Computed values

* MnRuBi4 [P2/m]: SCAN density of states N(E) averaged over approximately E_F ± 0.4 eV 0.579 states/eV per atom, spin polarisation of the electronic states near the Fermi level 0.51 %, largest on-site spin moment 3.930 μ_B
* Mn₃Pd₁₂Sb [P4/mmm, no. 123], neutral Sb on the Mn site (Sb_{Mn}) (site 2 of 2), 32 atoms/cell: r2SCAN density of states N(E) averaged over approximately E_F ± 0.4 eV 0.600 states/eV per atom, spin polarisation of the electronic states near the Fermi level -8.43 %, total magnetic moment per cell 24.27 μ_B, largest on-site spin moment 4.348 μ_B
* Ca₂AgIn₅ [I4/mmm, no. 139], neutral In self-interstitial (Inᵢ), 32 atoms/cell: r2SCAN density of states N(E) averaged over approximately E_F ± 0.4 eV 0.398 states/eV per atom
* Hf₂Ti₃Ge₄ [P2₁/c, no. 14]: HISS density of states N(E) averaged over approximately E_F ± 0.4 eV 0.446 states/eV per atom